Computed values

## Sr2Mg3In (P63/mmc)
r²SCAN results
flat-surface absorptance averaged over the solar spectrum: 33 %
−Re(ε)/Im(ε) at a wavelength of 300 nm: 0.91
reflectivity R(λ = 300 nm): 55 %
visible light transmission (VLT) at 10 nm film thickness: 30 %

## SrPd2Ga (P63/mmc)
r²SCAN results
flat-surface absorptance averaged over the solar spectrum: 35 %
−Re(ε)/Im(ε) at a wavelength of 800 nm: 2.44
reflectivity R(λ = 800 nm): 74 %
visible light transmission (VLT) at 10 nm film thickness: 48 %
polarization-dependent reflectance difference (800 nm): 50 points

## SrTaN2 (R-3m)
r²SCAN results
flat-surface absorptance averaged over the solar spectrum: 53 %
visible light transmission (VLT) at 200 nm film thickness: 1 %
middle principal plasma frequency normalised by the highest: 1

## C15 NaPt2
r²SCAN results
flat-surface absorptance averaged over the solar spectrum: 30 %
−Re(ε)/Im(ε) at a wavelength of 633 nm: 0.77
reflectivity R(λ = 633 nm): 74 %
visible light transmission (VLT) at 10 nm film thickness: 21 %
polarization-dependent reflectance difference (633 nm): 0 points
middle principal plasma frequency normalised by the highest: 1

## Ti2InB2 (P-6m2)
r²SCAN+rVV10 results
flat-surface absorptance averaged over the solar spectrum: 48 %
−Re(ε)/Im(ε) at a wavelength of 633 nm: 0.00
reflectivity R(λ = 633 nm): 49 %
polarization-dependent reflectance difference (633 nm): 1 points

## Pd2Pb3 (P63/mmc)
r²SCAN results
flat-surface absorptance averaged over the solar spectrum: 25 %
−Re(ε)/Im(ε) at a wavelength of 633 nm: 1.24
reflectivity R(λ = 633 nm): 77 %
visible light transmission (VLT) at 10 nm film thickness: 26 %
polarization-dependent reflectance difference (633 nm): 13 points
middle principal plasma frequency normalised by the highest: 1

## MgRhCuSn (F-43m)
r²SCAN+rVV10 results
flat-surface absorptance averaged over the solar spectrum: 37 %
−Re(ε)/Im(ε) at a wavelength of 800 nm: 2.72

## MgPtBi (F-43m)
r²SCAN+rVV10 results
flat-surface absorptance averaged over the solar spectrum: 45 %
middle principal plasma frequency normalised by the highest: 1

## Mg6PdAl2 (P-62m)
r²SCAN results
flat-surface absorptance averaged over the solar spectrum: 20 %
−Re(ε)/Im(ε) at a wavelength of 532 nm: 1.42
reflectivity R(λ = 532 nm): 80 %
visible light transmission (VLT) at 10 nm film thickness: 16 %

## ThPtSi (I41md)
r²SCAN results
flat-surface absorptance averaged over the solar spectrum: 51 %
−Re(ε)/Im(ε) at a wavelength of 633 nm: 0.00
reflectivity R(λ = 633 nm): 40 %
visible light transmission (VLT) at 10 nm film thickness: 31 %

## InTaS2 (P63/mmc)
r²SCAN+rVV10 results
flat-surface absorptance averaged over the solar spectrum: 57 %
−Re(ε)/Im(ε) at a wavelength of 633 nm: 0.00
reflectivity R(λ = 633 nm): 34 %
visible light transmission (VLT) at 10 nm film thickness: 45 %
polarization-dependent reflectance difference (633 nm): 12 points
middle principal plasma frequency normalised by the highest: 1

## calcium magnesium silicide (CaMgSi) (Pnma), wavelength: 300, thickness: 10
PBEsol results
flat-surface absorptance averaged over the solar spectrum: 46 %
luminous transmittance T_lum at a film thickness of 10 nm: 14 %
hyperbolic bandwidth: 0.00 eV

## PdCuAl4 (P4/mmm)
r²SCAN results
flat-surface absorptance averaged over the solar spectrum: 25 %
−Re(ε)/Im(ε) at a wavelength of 633 nm: 2.25
reflectivity R(λ = 633 nm): 79 %
visible light transmission (VLT) at 10 nm film thickness: 56 %

## BaNiIn2 (Cmcm)
r²SCAN results
flat-surface absorptance averaged over the solar spectrum: 41 %
−Re(ε)/Im(ε) at a wavelength of 633 nm: 0.48
reflectivity R(λ = 633 nm): 57 %
visible light transmission (VLT) at 10 nm film thickness: 37 %
polarization-dependent reflectance difference (633 nm): 18 points
mean interband contribution to Im ε between 800 and 2500 nm: 38.1

## Li8AlN (P3m1)
r²SCAN results
flat-surface absorptance averaged over the solar spectrum: 9 %
−Re(ε)/Im(ε) at a wavelength of 800 nm: 7.16
reflectivity R(λ = 800 nm): 93 %
visible light transmission (VLT) at 10 nm film thickness: 79 %
polarization-dependent reflectance difference (800 nm): 5 points
middle principal plasma frequency normalised by the highest: 1

## TiAl3-type Pd3In (I4/mmm)
r²SCAN results
flat-surface absorptance averaged over the solar spectrum: 36 %
−Re(ε)/Im(ε) at a wavelength of 532 nm: 0.51
reflectivity R(λ = 532 nm): 61 %
visible light transmission (VLT) at 10 nm film thickness: 25 %
polarization-dependent reflectance difference (532 nm): 1 points

## GaAl (P4/mmm)
r²SCAN results
flat-surface absorptance averaged over the solar spectrum: 7 %
−Re(ε)/Im(ε) at a wavelength of 633 nm: 2.50
reflectivity R(λ = 633 nm): 92 %
visible light transmission (VLT) at 10 nm film thickness: 7 %
polarization-dependent reflectance difference (633 nm): 7 points
middle principal plasma frequency normalised by the highest: 1

## Ta2N (P-3m1)
r²SCAN results
flat-surface absorptance averaged over the solar spectrum: 34 %
luminous transmittance T_lum at a film thickness of 20 nm: 13 %

## KAcThTe4S2 (I4mm)
r²SCAN+rVV10 results
flat-surface absorptance averaged over the solar spectrum: 44 %
−Re(ε)/Im(ε) at a wavelength of 1064 nm: 2.81
reflectivity R(λ = 1064 nm): 71 %
visible light transmission (VLT) at 10 nm film thickness: 75 %
polarization-dependent reflectance difference (1064 nm): 65 points
middle principal plasma frequency normalised by the highest: 1

## ScNi4B (P6/mmm)
r²SCAN results
flat-surface absorptance averaged over the solar spectrum: 35 %
−Re(ε)/Im(ε) at a wavelength of 250 nm: 0.30
reflectivity R(λ = 250 nm): 44 %
visible light transmission (VLT) at 10 nm film thickness: 21 %

## Nb3Ga2 (P4/mbm)
r²SCAN+rVV10 results
flat-surface absorptance averaged over the solar spectrum: 45 %
−Re(ε)/Im(ε) at a wavelength of 633 nm: 0.00
reflectivity R(λ = 633 nm): 51 %
visible light transmission (VLT) at 10 nm film thickness: 23 %
polarization-dependent reflectance difference (633 nm): 0 points

## ZrRhSi (Pnma)
r²SCAN results
flat-surface absorptance averaged over the solar spectrum: 48 %
−Re(ε)/Im(ε) at a wavelength of 633 nm: 0.00
reflectivity R(λ = 633 nm): 53 %
visible light transmission (VLT) at 10 nm film thickness: 24 %
polarization-dependent reflectance difference (633 nm): 2 points
mean interband contribution to Im ε between 800 and 2500 nm: 25.2

## LuNiP (I41md)
r²SCAN results
flat-surface absorptance averaged over the solar spectrum: 50 %
−Re(ε)/Im(ε) at a wavelength of 633 nm: 0.14
reflectivity R(λ = 633 nm): 52 %

## PdGa2Al3 (I4cm)
r²SCAN results
flat-surface absorptance averaged over the solar spectrum: 32 %
−Re(ε)/Im(ε) at a wavelength of 300 nm: 1.09
reflectivity R(λ = 300 nm): 69 %
visible light transmission (VLT) at 10 nm film thickness: 10 %
polarization-dependent reflectance difference (300 nm): 7 points
middle principal plasma frequency normalised by the highest: 0.56